DFT results

[hybrid DFT (HSE06)] cubic perovskite SrRuO3, 12 GPa (remark: not the ground state): calculated energy gap = 0.00 eV [experiment: SrRuO3 (Pnma) at ambient pressure: band gap = 0 eV (a metal, no gap)]
[DFT (PBE)] PbSiC2 (space group R3m): calculated minimum direct energy gap = 0.670 eV
[DFT (PBE)] tetragonal HfO2, under biaxial strain of +4.5% in the (001) plane: calculated energy gap = 3.72 eV [experiment: unstrained HfO2 (monoclinic, P21/c): band gap = 5.8 eV]
[DFT (PBE)] SbTaO4 (space group Cmmm): a-axis lattice constant = 7.111 Å, b = 7.291 Å, unit-cell parameter c = 3.208 Å, crystallographic density Dx = 7.323 g/cm³, mean nearest-neighbor separation = 2.047 Å [experiment: SbTaO4 (stibiotantalite, Pna21): density = 7.53 g/cm³ (calculated from X-ray cell)]